Formula & Case & Functional & Remark & Result \\
\hline
a 4-atom Bi cluster on bare TiC(100) & lowest form found, unreacted with the surface & RPBE & the same calculation in r2SCAN+rVV10 missed its lab check & −E$_{form}$ per atom of the adsorbed cluster, relative to isolated adatoms (positive = stable) 0.53 eV; reaction energy for cluster(N) → cluster(N−1) + isolated adatom, all adsorbed 0.62 eV; binding energy per atom relative to free atoms (positive = bound) 2.19 eV; E$_{frag}$ (2 + 2 atoms, fragments adsorbed) 0.08 eV \\
a 5-atom Au cluster on bare RuAl(110) & lowest form found, unreacted with the surface & PBEsol & the same calculation in r2SCAN+rVV10 missed its lab check & −E$_{form}$ per atom of the adsorbed cluster, relative to isolated adatoms (positive = stable) 0.25 eV; ΔE per atom relative to bulk metal -0.13 eV; binding energy per atom relative to free atoms (positive = bound) 3.86 eV; E$_{frag}$ (3 + 2 atoms, fragments adsorbed) 0.54 eV \\
6-atom Re cluster on bare β-Mo$_{2}$N(001) & most favorable adsorption geometry found, cluster unreacted with the surface & RPBE & the same calculation in r2SCAN+rVV10 missed its lab check; a larger cell may hold a lower, longer shape; rests on an intact structure that is metastable against reacting with the surface; a cluster reacted with the surface in this method & −E$_{form}$ per atom of the adsorbed cluster, relative to isolated adatoms (positive = stable) 1.22 eV; reaction energy for cluster(N) → cluster(N−1) + isolated adatom, all adsorbed 1.31 eV; ΔE per atom relative to bulk metal 1.54 eV; binding energy per atom relative to free atoms (positive = bound) 5.51 eV; E$_{frag}$ (3 + 3 atoms, fragments adsorbed) 3.52 eV \\
Pd4/Al(111) & most favorable adsorption geometry found, cluster unreacted with the surface & RPBE & the same calculation in r2SCAN+rVV10 missed its lab check; a larger cell may hold a lower, longer shape; rests on an intact structure that is metastable against reacting with the surface & −E$_{form}$ per atom of the adsorbed cluster, relative to isolated adatoms (positive = stable) 0.08 eV; reaction energy for cluster(N) → cluster(N−1) + isolated adatom, all adsorbed 0.10 eV; binding energy per atom relative to free atoms (positive = bound) 3.79 eV; E$_{frag}$ (2 + 2 atoms, fragments adsorbed) 0.16 eV \\
Mg5/Ru(0001) & most favorable adsorption geometry found, cluster unreacted with the surface & PBEsol & the same calculation in r2SCAN+rVV10 missed its lab check & −E$_{form}$ per atom of the adsorbed cluster, relative to isolated adatoms (positive = stable) -0.13 eV; reaction energy for cluster(N) → cluster(N−1) + isolated adatom, all adsorbed -0.16 eV; ΔE per atom relative to bulk metal -0.75 eV; binding energy per atom relative to free atoms (positive = bound) 2.47 eV; E$_{frag}$ (3 + 2 atoms, fragments adsorbed) -0.22 eV \\
Mo_4 cluster on the clean GaN(10$\bar{1}$0) surface & most favorable adsorption geometry found, cluster unreacted with the surface & HSE06+D3(BJ)//r2SCAN+rVV10 & the same calculation in r2SCAN+rVV10 missed its lab check; the intact adatom is only metastable; rests on an intact structure that is metastable against reacting with the surface & −E$_{form}$ per atom of the adsorbed cluster, relative to isolated adatoms (positive = stable) 1.22 eV \\
Fe_2 cluster supported on a WS$_{2}$ monolayer & most favorable adsorption geometry found, cluster unreacted with the surface & rev-vdW-DF2 & the same calculation in r2SCAN+rVV10 missed its lab check; rests on an intact structure that is metastable against reacting with the surface & −E$_{form}$ per atom of the adsorbed cluster, relative to isolated adatoms (positive = stable) 0.30 eV; reaction energy for cluster(N) → cluster(N−1) + isolated adatom, all adsorbed 0.59 eV; ΔE per atom relative to bulk metal 2.78 eV; binding energy per atom relative to free atoms (positive = bound) 2.25 eV \\
a 5-atom Zn cluster on monolayer h-BN & lowest form found, unreacted with the surface & PBEsol & the same calculation in r2SCAN+rVV10 missed its lab check; a larger cell may hold a lower, longer shape & −E$_{form}$ per atom of the adsorbed cluster, relative to isolated adatoms (positive = stable) 0.36 eV; reaction energy for cluster(N) → cluster(N−1) + isolated adatom, all adsorbed 0.32 eV; ΔE per atom relative to bulk metal 1.17 eV; binding energy per atom relative to free atoms (positive = bound) 0.41 eV; E$_{frag}$ (3 + 2 atoms, fragments adsorbed) 1.09 eV \\